We ran LDA on a (001)-oriented film of MnSe (manganese selenide) (≈8 Å thick, Mn → Zn substitution at the outermost Mn sites) and found that its magnetic moment per atom is 0.7 μ_B/atom. We ran PBE+D4 on the (100) surface of Ga2RbCsS4 (space group C2, no. 5) (14.1-Å-thick slab) (remark: doubtful: it includes the strain energy of another functional's geometry) and found that its surface energy is 0.3 J m⁻². When neutral V_Al in hcp aluminum (pure-element reservoirs, 48-atom supercell) is calculated with PBEsol, the ΔE_f is 0.6 eV. In experiments on Al (Fm-3m), the vacancy formation energy is 0.67 eV (monovacancy). When Ta_Hf in VHfO4 (space group Cmmm, no. 65) (substituted fraction x = 1/4) is calculated with PBE (remark: doubtful), the mean density of states in a window of roughly ±0.4 eV centred on E_F is 0.451 states/eV per atom and the electron spin polarization in an energy window around E_F is 99.84 %. When the (110) surface of CuY (space group Pm-3m, no. 221) (14.5-Å-thick slab) is calculated with PBEsol, the average nearest-neighbour interatomic distance is 2.835 Å, the film thickness measured between the outermost atomic centers is 12.27 Å and the minimum distance between any two atoms is 2.785 Å. We ran PBE on Ga2CdLi (space group P2/m, no. 10) and found that its mean density of states in a window of roughly ±0.4 eV centred on E_F is 0.321 states/eV per atom. When a sheet of Fe2SSe (space group P21/m) (3 layers) is calculated with rVV10 (remark: doubtful), the cleavage energy E_cl is 0.5 J m⁻². When the (10-10) surface of IrMn3 (space group P63/mmc, no. 194) (8.8-Å-thick slab) is calculated with LDA (remark: doubtful), the mean density of states in a window of roughly ±0.2 eV centred on E_F is 0.977 states/eV per atom. When a neutral Te interstitial in Sb4Te5Se (space group P1) (30-atom cell, from the pure elements) is calculated with PBEsol (remark: doubtful), the ΔE_f is 1.7 eV. We ran MACE-MPA-0 (machine-learned potential) on Ti_In (next to 2 As and 2 P) in Ga4In2PAs5 (space group Pm, no. 6) (substituted fraction x = 1/4) and found that its substitution energy is 0.1 eV. When the (100) surface of SiHfO4 (space group P4/nbm, no. 125) (5.0-Å-thick slab) is calculated with PBEsol, the surface energy is 0.8 J m⁻². When Zn_Si (next to 2 Mo, 4 Pt and 2 Si) in Pt2MoSi3 (space group Pmc21, no. 26) (substituted fraction x = 1/12) is calculated with PBEsol, the unit-cell parameter a is 3.485 Å, the b-axis length is 9.189 Å, the c is 5.467 Å, the mean distance between the dopant and its 8 nearest neighbours is 2.616 Å and the ΔV/V (per-atom volumes) is 0.349 %. We ran PBE on the (11-20) surface of hexagonal indium nitride (5.4-Å-thick slab) and found that its E_vac − E_VBM is 5.2 eV. When Br substituting for S (next to 1 Cd and 3 Mg) in MgCdS2 (space group R3m) (1 in 14) is calculated with PBEsol, the unit-cell parameter a is 4.119 Å, the c is 19.95 Å, the mean distance between the dopant and its 4 nearest neighbours is 2.801 Å and the ΔV/V (per-atom volumes) is 3.313 %. We ran r2SCAN+D3(BJ) on Al_Ti in TiZrSe3Te (space group Pm, no. 6) (substituted fraction x = 1/4) and found that its mean density of states in a window of roughly ±0.4 eV centred on E_F is 0.215 states/eV per atom. When neutral V_Ge in ordered Sn0.5Ge0.5O (space group P4/nmm, no. 129) (pure-element reservoirs, 32-atom supercell) is calculated with rVV10, the ΔE_f is 1.6 eV.